Calculated properties

hexagonal Re4USc (P63mc, #186) by mBEEF (remark: doubtful: it includes the strain energy of another functional's geometry) -> ΔH_mix relative to URe2 (P63/mmc) and ScRe2 (P63/mmc) 94.91 meV atom⁻¹